{"compound": "V_O defect in the interface region of a-Al2O3 on a-In3GaZn2O8", "system": "3.2 Å from interface 1 in a-Al2O3, coordinated by 3 Al", "method": "TASK", "remark": "one site in one model; shallow levels aren't counted; a lower structure may be missing", "charge state stable throughout the band gap of amorphous In3GaZn2O8 [e]": 2}